Computed values

crystal & case & functional & remark & conduction band energy at the Γ point with respect to the CBM in the pristine host [eV] & change in Γ-valley energy upon doping, measured from the conduction band edge [eV] & energy above the CBM of the electron valley 0.81 of the way from the zone center to X, without doping [eV] & shift in CB valley position relative to E_C after doping, at 0.81 of the distance from the zone center to X [eV] \\
\hline
Fd-3m Ge_(1−x)In_x with x = 1.56% (6.8×10²⁰ substitutional In atoms per cm³) & neutral dopants arranged periodically, fixed undoped r2SCAN cell, without spin-orbit interaction, E_c evaluated at L & HSE06 on r²SCAN geometries & not checked against measurements & -0.042 & 0.010 & 0.322 & -0.009 \\